At the r2SCAN level, Mo3Nb2Ta [#123] shows an a-axis lattice constant of 3.219 angstrom, a c-axis length of 9.641 angstrom, a density of 10.88 g cm⁻³ and an average nearest-neighbor distance ⟨d_NN⟩ of 2.785 angstrom.
At the PBEsol level, Pd3Co [#59] (ferromagnetic alignment) shows a volume per atom of 13.7 Å³ per atom.
At the non-SCC DFTB (tight binding) level, coesite (silica) (under uniaxial strain of -0.8% in the [001] direction) shows an elastic strain energy of 0.252 meV atom⁻¹ and a uniaxial tensile stress (negative in compression) of -0.838 GPa.
At the MACE-MPA-0 (machine-learned potential) level, Sn2CuNi8Pd [#156] shows a C11 of 255.1 GPa, a C12 of 132.3 GPa, a C13 of 100.5 GPa, a C33 of 259.1 GPa and a C44 of 22.67 GPa.
At the PBEsol level, CoPdNi [Imm2] (-1.6% biaxial strain in the (001) plane) shows an electronic DOS in a window of about ±0.2 eV centered on the Fermi energy of 0.928 states/eV per atom, an average Fermi velocity of 3.083 10⁵ m/s, a spin polarization near E_F of -70.15 %, a maximum local spin moment of 1.838 μB, a local orbital moment on the most magnetic species of 0.076 μB and an elastic strain energy of 7.121 meV atom⁻¹.
According to r2SCAN, Al3N2As [I-4m2] (-1.5% biaxial strain in the (001) plane) has a lowest Γ-point phonon frequency excluding acoustic modes (imaginary reported as negative) of 144.6 cm-1.
At the r2SCAN+rVV10 level, SnPtS4 [C2/m] shows a volume per atom of 20.9 Å³ per atom.
According to HSE06, Al4B2N4AsP [#8] has a conduction-band effective mass of 0.31 m_0.
According to LAK, Ag2CuPO4 [P1] (-0.8% uniaxial strain along [001]) has a direction-averaged hole mass m_h (harmonic mean) of 2.822 m_0.
At the SevenNet-0 (machine-learned potential) level, AlZnNi4Zr2 [#164] shows a C44 of 34.31 GPa, a Poisson's ratio (Voigt–Reuss–Hill average) of 0.391, a polycrystalline longitudinal elastic wave velocity v_l of 5.290 km/s, an isotropic aggregate V_S of 2.242 km/s and a θ_D from elastic constants of 307.5 K.
At the M05 level, tetragonal barium tungstate (+2% (100) biaxial strain) shows a calculated band gap of 7.54 eV.
At the r2SCAN level, C26H12Br4GaS14 [#11] (under biaxial strain of +1.6% in the (001) plane, other dimensions fixed) shows a calculated band gap of 0.00 eV.
According to PET-OMat-S (machine-learned potential), SnInO3 [#162] (-0.8% (0001) biaxial strain) has an elastic strain energy of 1.081 meV atom⁻¹ and a mean in-plane stress σ_∥ (positive = tensile) of -1.225 GPa.
At the PBEsol level, Rh5RuTi2 [#139] shows a formation energy from the elements of -0.56 eV atom⁻¹.
At the HSE06+D3 level, lead tetrafluoride (PbF4) [#15] shows a calculated minimum direct energy gap of 2.786 eV and a direction-averaged hole mass m_h (harmonic mean) of 1.780 m_0.
At the LAK level, Li2CaAg2As2 [R-3m] (+1.5% uniaxial strain along [0001], other dimensions held) shows a calculated band gap of 0.00 eV.